Calculated properties

Compound  System  Theory  Remark  Calculated mean energy of the third-lowest impurity band in the gap (above the valence band edge) [eV]  Calculated bottom of the third-lowest impurity band in the gap (above the valence band edge) [eV]  Calculated top of the third-lowest impurity band in the gap (above the valence band edge) [eV]  Filling of the third-lowest impurity band in the gap [%]  Share on Se of the third-lowest impurity band in the gap [%]  Share on Se's neighbors of the third-lowest impurity band in the gap [%]
β-Ga2O3 (C2/m) with Se on 5.56% of the O sites (3.2×10²¹ cm⁻³)  periodic array of neutral dopants, site beside 3 Ga (1 of them tetrahedral), at the undoped r2SCAN lattice, no spin-orbit coupling  HSE06 on r2SCAN geometries  not checked against measurements; the valence band edge is ill-defined  1.31  1.13  1.57  100  42  9